TmAu(110) [Pm-3m] grown on AlInAs2(100) [P-4m2] [zincblende (110)] was studied in r2SCAN+rVV10, where its shortest distance across the interface equals 2.72 Å and its dipole-induced potential shift at the interface equals -0.98 eV. Within r2SCAN+rVV10, copper aluminum diselenide (110) [I-42d] covered by germanium(110) [Fd-3m] (remark: not checked against measurements) is found to have a VBO (Ge relative to CuAlSe2) of 0.83 eV and a CBO (Ge relative to CuAlSe2) of -0.32 eV.